Q: What does HSEsol give for ordered Cd₀.₅Zn₀.₅Te₀.₂₅Se₀.₇₅ (space group C2) (remark: without LO-TO splitting)?
A: The top zone-centre optical mode is 215 cm-1.

Q: What does r²SCAN+rVV10 give for mercuric cyanamide (space group P2₁/c)?
A: The formation energy is 0.41 eV/atom.
When HgCN2 (phase not stated) is measured, the formation enthalpy is 276 kJ/mol (298 K).

Task: estimate the r²SCAN+rVV10 result for Th₇Te₁₂ (space group P6̄).
Answer: modulus of rigidity (G) 34 GPa and Young modulus 89 GPa

Q: What does DFT (r2SCAN) give for body-centered tetragonal elemental tin (112) (space group I4/mmm) (remark: perhaps lowered by a distortion)?
A: The specific surface energy is 0.19 J/m².
In experiments on Sn (phase not stated), the mean surface energy is 0.685 J/m² (at high temperature, zero creep).

Task: estimate the DFT (r2SCAN) result for ZnIn₁₆Ge₇Te₃₂ (112) (space group I4̄) (remark: may be polar).
Answer: specific surface energy 0.26 J/m²

Q: What does DFT-PBEsol give for Ti₄Hg₂N (space group Fd3̄m)?
A: The theoretical density is 9.44 g/cc, the E_compound − E_competing phases is 207 meV/atom and the density of states at the Fermi level is 0.88 per eV per atom.

Q: What does r²SCAN+rVV10 give for Ba4TiSb4 (space group P-43n)?
A: The volume per atom is 40.2 Å³ per atom.

Task: estimate the r²SCAN+rVV10 result for CaCd₄O₅ (space group P6̄m2).
Answer: formation energy -1.63 eV/atom

Task: estimate the DFT (r2SCAN) result for Sc₂NiSi (space group P2₁/m).
Answer: volume per atom 17.5 Å³ per atom

Q: What does DFT (r2SCAN) give for SrLaMnNbO₆ (space group Pc)?
A: The theoretical density is 5.93 g/cc, the E_compound − E_competing phases is -18 meV/atom and the cohesive energy per atom is 6.35 eV/atom.

Q: What does r²SCAN+rVV10 give for CdGaSbS (space group Pmn2₁)?
A: The net magnetic moment μ is 0.00 μB/atom.

Q: What does hybrid DFT (HSE06) give for Sc₁₁Ga₂₀CrO₄₈ (space group P1)?
A: The calculated smallest direct band-gap energy Eg,dir is 4.46 eV.

Q: What does band alignment (HSE06, as a correction to r²SCAN+rVV10) give for Sr₂FeSbO₆ (100) (space group C2/m) (remark: from the mean of two faces 2.2 eV apart; about 0.9 eV more on a face of like energy)?
A: The minimum band offset relative to InP (HSE06) is -0.08 eV.

Task: estimate the the study of adsorption in HSE06 (starting from r²SCAN's structures) result for the (0001) surface of Ni2As (space group P-62m).
Answer: E_ads(C) from HSE06 3.298 eV

Task: estimate the DFT (r2SCAN) result for Ta₄FeCu (100) (space group P4/mcc).
Answer: work function 4.04 eV

Task: estimate the DFT (r2SCAN) result for PdAsSe (100) (space group P2₁3).
Answer: r²SCAN adsorption energy of O 1.28 eV, r2SCAN Ead(OH) 0.20 eV and atomic oxygen adsorption energy minus OH adsorption energy from the r²SCAN meta-GGA 1.08 eV